Computed values

According to optB88-vdW, a neutral missing Sn atom (v_{Sn}) in monoclinic In5Sn2 in C2/m (supercell size: 28 atoms, chemical potential limit: In-rich) (remark: doubtful: it includes the strain energy of another functional's geometry) has a defect formation energy of 0.07 eV. At the MACE-MPA-0 (machine-learned potential) level, a neutral missing Se atom (v_{Se}) (next to 1 Al and 2 In) in tetragonal AgIn4AlSe8 in P-42m (28-atom cell, μ_i = μ_i(pure element)) shows a defect formation energy of 2.09 eV. According to SevenNet-0 (machine-learned potential), a neutral O vacancy (2-fold site) in RbIO2F2 in Pca21 (24-atom cell, from the pure elements) has a defect formation energy of 1.42 eV. At the HSE06 hybrid DFT level, a neutral missing F atom (v_{F}) (site 3 of 3) in orthorhombic CsSc2F7 in Cmmm (30-atom cell, μ_i = μ_i(pure element)) (remark: doubtful: it includes the strain energy of another functional's geometry) shows a defect formation energy of 6.50 eV. At the GGA-PBEsol level, the neutral N self-interstitial (N_{i}) in monoclinic Mn6N in C2/m (supercell size: 28 atoms, chemical potential limit: Mn-rich) shows a defect formation energy of 0.67 eV. At the mBEEF level, a neutral missing Bi atom (v_{Bi}) (site 2 of 3) in triclinic MgBi4O8 in P-1 (26-atom cell, μ_i = μ_i(pure element)) (remark: doubtful: it includes the strain energy of another functional's geometry) shows a defect formation energy of 5.45 eV. At the GGA-PBEsol level, a neutral missing Mg atom (v_{Mg}) (site 1 of 3) in monoclinic Mg3Cd3S4Te2 in Pm (24-atom cell, μ_i = μ_i(pure element)) shows a defect formation energy of 4.45 eV. At the HSE06+D3(BJ) level, a neutral missing Ca atom (v_{Ca}) in orthorhombic CaSn2S5 in Pmmn (32-atom cell, μ_i = μ_i(pure element)) (remark: doubtful: it includes the strain energy of another functional's geometry) shows a defect formation energy of 7.37 eV. According to GGA-PBEsol, the neutral Pt self-interstitial (Pt_{i}) in monoclinic Ba2Pt6SnGe in C2/m (30-atom cell, μ_i = μ_i(pure element)) has a defect formation energy of 0.32 eV. At the GGA-PBEsol level, a neutral missing Ni atom (v_{Ni}) (next to 12 Co) in tetragonal MnCo5Ni2 in P4/mmm (32-atom cell, μ_i = μ_i(pure element)) shows a defect formation energy of 2.00 eV. According to r2SCAN meta-GGA, a neutral Zn-on-Sn antisite (Zn_{Sn}) in orthorhombic Mg3ZnSn2O8 in Imm2 (28-atom cell, μ_i = μ_i(pure element)) has a defect formation energy of 4.56 eV. At the r2SCAN meta-GGA level, a neutral missing Cs atom (v_{Cs}) in cubic Cs2MoBr6 in Fm-3m (36-atom cell, μ_i = μ_i(pure element)) shows a defect formation energy of 4.46 eV. According to r2SCAN+SOC, a neutral Pt-on-As antisite in PtSbAs in P213 (48-atom cell, from the pure elements) (remark: doubtful: it includes the strain energy of another functional's geometry) has a defect formation energy of 1.91 eV. According to r2SCAN+D3(BJ), a neutral missing Te atom (v_{Te}) in monoclinic Hf2Se3Te in Pm (24-atom cell, μ_i = μ_i(pure element)) has a defect formation energy of 2.97 eV. At the HSE06 hybrid DFT level, the neutral O interstitial (O_{i}) in orthorhombic Ba2Au3Si in Pmm2 (24-atom cell, μ_i = μ_i(pure element)) (remark: doubtful: it includes the strain energy of another functional's geometry) shows a defect formation energy of -4.09 eV. According to HSE06 hybrid DFT, a neutral As vacancy in Al2PAs in R-3m (32-atom cell, from the pure elements) (remark: doubtful: it includes the strain energy of another functional's geometry) has a defect formation energy of 0.86 eV. At the HSE06 hybrid DFT level, a neutral Rh-on-Ga antisite (Rh_{Ga}) in cubic LiRh4GaO8 in F-43m (56-atom cell, μ_i = μ_i(pure element)) (remark: doubtful: it includes the strain energy of another functional's geometry) shows a defect formation energy of 4.58 eV. At the SevenNet-0 (machine-learned potential) level, a neutral Pd interstitial in PdNi3Se6 in R3 (30-atom cell, from the pure elements) shows a defect formation energy of -0.23 eV. According to GGA-PBEsol, a neutral Ni-on-Co antisite (Ni_{Co}) (next to 8 Co, 2 Cu and 2 Ni) in rhombohedral Co4NiCu in R3 (24-atom cell, μ_i = μ_i(pure element)) has a defect formation energy of -0.05 eV. According to PET-OMat-S (machine-learned potential), a neutral Hf-on-Fe antisite (Hf_{Fe}) in orthorhombic HfFeIn5 in Pmmm (28-atom cell, μ_i = μ_i(pure element)) has a defect formation energy of 0.65 eV. At the r2SCAN meta-GGA level, the neutral Zr self-interstitial (Zr_{i}) in cubic ZrBi in P2_13 (supercell size: 32 atoms, chemical potential limit: Zr-rich) shows a defect formation energy of 4.33 eV. At the HSE06 hybrid DFT level, a neutral missing Cl atom (v_{Cl}) (site 2 of 3) in monoclinic stannous chloride in C2/m (supercell size: 27 atoms, chemical potential limit: Cl-rich) (remark: doubtful: it includes the strain energy of another functional's geometry) shows a defect formation energy of 2.59 eV. At the r2SCAN meta-GGA level, a neutral missing Cd atom (v_{Cd}) (next to 2 Se and 2 Te) in orthorhombic Mg2Cd2SeTe3 in Pmm2 (32-atom cell, μ_i = μ_i(pure element)) shows a defect formation energy of 3.00 eV. According to GGA-PBEsol, a neutral vanadium-on-Hf antisite (site 2 of 2) in orthorhombic Hf2TiVO8 in Pmmm (36-atom cell, μ_i = μ_i(pure element)) has a defect formation energy of 3.33 eV. At the MACE-MPA-0 (machine-learned potential) level, a neutral Fe-on-Hf antisite (Fe_{Hf}) (next to 12 Fe, 3 Ga and 1 Hf) in monoclinic Hf3Fe8Ga in Cm (36-atom cell, μ_i = μ_i(pure element)) shows a defect formation energy of 1.94 eV. At the GGA-PBEsol level, a neutral missing Zn atom (v_{Zn}) in trigonal Hf3Co2Zn3 in P31m (24-atom cell, μ_i = μ_i(pure element)) shows a defect formation energy of 1.83 eV. At the r2SCAN meta-GGA level, the neutral Hf self-interstitial (Hf_{i}) in tetragonal HfCuGeSi in P4/nmm (32-atom cell, μ_i = μ_i(pure element)) (remark: doubtful) shows a defect formation energy of 3.27 eV. According to r2SCAN+rVV10, a neutral missing O atom (v_{O}) (site 8 of 8) in triclinic Cd4Sn5GeO16 in P-1 (26-atom cell, μ_i = μ_i(pure element)) (remark: doubtful: it includes the strain energy of another functional's geometry) has a defect formation energy of 3.22 eV. According to WC, a neutral Ag vacancy in Sc2MnAgC in P4/mmm (30-atom cell, from the pure elements) (remark: not the ground state; doubtful: it includes the strain energy of another functional's geometry) has a defect formation energy of 2.05 eV. According to HSE06 hybrid DFT, a neutral Pd vacancy (site 2 of 7) in Pt5Pd7 in Cm (36-atom cell, Pd-rich) (remark: doubtful: it includes the strain energy of another functional's geometry) has a defect formation energy of 1.11 eV. At the r2SCAN meta-GGA level, a neutral missing As atom (v_{As}) in tetragonal Fr2AsOF5 in I4mm (36-atom cell, μ_i = μ_i(pure element)) shows a defect formation energy of 11.97 eV. At the r2SCAN+D3(BJ)-ATM level, a neutral S-on-Ti antisite (S_{Ti}) in tetragonal titanium disulfide in I4/m (supercell size: 36 atoms, chemical potential limit: Ti-rich) shows a defect formation energy of 8.10 eV.